DFT results

An O atom (bonded to 3 In and 1 Zn; 3.90 Å from the defect) at an O vacancy holding two H (charge +2; as one H on metal and a hydroxyl; the missing O was bonded to 2 Ga and 1 Zn; nearest metals Ga at 1.8 Å, Zn at 1.9 Å, Ga at 2.8 Å, Ga at 3.2 Å and In at 3.5 Å) in In-Ga-Zn oxide (amorphous, 10:1:1 metal atomic ratio) was studied in HSE06 on r2SCAN geometries (remark: such values missed their lab check; a learned potential made the glass), where its ¹⁷O C_Q equals 4.19 MHz.

Within HSE06 on r2SCAN geometries, an O atom (bonded to 2 Ga and 2 Zn; 3.15 Å from the defect) at an O vacancy (charge +2; the missing O was bonded to 2 Ga and 1 Zn; nearest metals Zn at 2.2 Å, Ga at 2.9 Å, Ga at 3.4 Å, Ga at 3.4 Å and Zn at 3.4 Å) in amorphous Ga-Zn-O with Ga:Zn = 2:1 (remark: such values missed their lab check; a learned potential made the glass; includes a lasting rearrangement of the glass) is found to have a ¹⁷O C_Q of 2.82 MHz.